Simulation summary

r2SCAN gives Zr$_{3}$CuZn$_{8}$ (R3m) a mean Bader charge (Zr) of 1.22 e, a mean Bader charge (Cu) of -0.19 e and a mean Bader charge (Zn) of -0.44 e. r2SCAN gives SrAg$_{5}$Ge$_{2}$ (Immm) a mean Bader charge (Sr) of 1.43 e, a mean Bader charge (Ag) of -0.17 e and a mean Bader charge (Ge) of -0.30 e. r2SCAN gives Tl$_{2}$GeTe$_{3}$O$_{12}$ (R$\bar{3}$m) a mean Bader charge (Tl) of 0.87 e, a mean Bader charge (Ge) of 2.63 e, a mean Bader charge (Te) of 3.51 e and a mean Bader charge (O) of -1.24 e. r2SCAN gives Ca$_{2}$Co$_{3}$As$_{4}$ (P$\bar{4}$m2) a mean Bader charge (Ca) of 1.41 e, a mean Bader charge (Co) of -0.03 e and a mean Bader charge (As) of -0.68 e. r2SCAN predicts that Mg$_{2}$Ir (Cmcm) has a mean Bader charge (Mg) of 1.54 e and a mean Bader charge (Ir) of -3.08 e. r2SCAN predicts that Nb$_{6}$V$_{3}$Ni$_{3}$C$_{2}$ (Imm2) has a mean Bader charge (Nb) of 0.98 e, a mean Bader charge (V) of 0.38 e, a mean Bader charge (Ni) of -1.04 e and a mean Bader charge (C) of -1.95 e. r2SCAN gives FeCo$_{5}$Pt$_{12}$ (Cmmm) a mean Bader charge (Fe) of 0.95 e, a mean Bader charge (Co) of 0.64 e and a mean Bader charge (Pt) of -0.35 e. r2SCAN+U gives Sr$_{3}$Cu$_{3}$(PO$_{4}$)$_{4}$ (P2$_{1}$/c) a mean Bader charge (Sr) of 1.70 e, a mean Bader charge (Cu) of 1.30 e, a mean Bader charge (P) of 3.87 e and a mean Bader charge (O) of -1.53 e. r2SCAN gives PrRhGe$_{3}$ (I4mm) a mean Bader charge (Pr) of 1.60 e, a mean Bader charge (Rh) of -0.94 e and a mean Bader charge (Ge) of -0.22 e. r2SCAN gives Ba3CaZn2 (P4mm) a mean Bader charge (Ba) of 0.76 e, a mean Bader charge (Ca) of 0.90 e and a mean Bader charge (Zn) of -1.59 e. r2SCAN predicts that Ca$_{5}$CuAg$_{2}$ (Pbam) has a mean Bader charge (Ca) of 1.26 e, a mean Bader charge (Cu) of -2.27 e and a mean Bader charge (Ag) of -2.01 e. r2SCAN predicts that Y$_{4}$PtAg$_{3}$ (P4/mmm) has a mean Bader charge (Y) of 1.64 e, a mean Bader charge (Pt) of -2.01 e and a mean Bader charge (Ag) of -1.51 e.